Calculated properties

compound, symmetry, system, experimental value, functional, remark, result
Sr2AlNbO6, Fm-3m, +3% biaxial strain in the (001) plane, -, LAK, doubtful, mh* (harmonic average over directions) 1.235 m0
Cu2Al5, R-3m, "+1.6% biaxial strain in the (0001) plane, other dimensions held", -, SevenNet-l3i5 (machine-learned potential), -, E(ε) − E(0) 4.930 meV per atom; average of the two in-plane principal stresses (tension taken as positive) 3.176 GPa
anatase TiO2, I41/amd, +0.75% shear strain between [001] and [110], "unstrained TiO2 (anatase, I41/amd): electron mass = 1 m_e (smallest effective mass, slightly oxygen-deficient)", r²SCAN, -, electron effective mass m* 0.63 m0
Pt3V2, Immm, P = 6 GPa, -, PBEsol+DMFT, -, largest persistent d-electron local moment in the paramagnet 0.364 μB; max. instantaneous d moment 1.931 μB; mass enhancement m*/m 1.326
Hf3Ir2Ti3, R32, -, -, PBEsol, -, electronic DOS in a window of about ±0.2 eV centered on the Fermi energy 1.193 states/eV per atom
LaGeTaO6, P42nm, -, -, PBEsol, doubtful, electron effective mass m* 1.34 m0
Sr2CoSbO6, I4/m, -, -, r²SCAN-L, not the ground state, V/N 12.6 A^3/atom
SbO2IF8, P21/c, at 6 GPa, -, PET-MAD-S 1.6+D3(BJ) (machine-learned potential), -, wavenumber of the lowest-lying optical phonon at the Brillouin zone centre (negative if imaginary) 61.77 cm^-1
Mn6STe5, R3, "+1.6% strain along [11-20], no Poisson relaxation", -, HSE06, -, calculated band gap 1.67 eV
GeNi6Ti, P4/mmm, -, -, PET-OMat-S (machine-learned potential), -, V/N 11.5 A^3/atom
As4SSc4Zn, R3m, -1.5% strain applied along the [11-20] axis, -, r²SCAN, -, V/N 26.6 A^3/atom
MnNiSc2, P4/mmm, -, -, PBEsol, -, wavenumber of the lowest-lying optical phonon at the Brillouin zone centre (negative if imaginary) 150.9 cm^-1